Compound  Symmetry  Theory  Theoretical VBM–CBM gap [eV]
Zn₇Hg₇GdLiSe₈S₈  Cm, No. 8  HSE  1.3
Ga₂Si₃O₉  P1̄, No. 2  HSE  5.8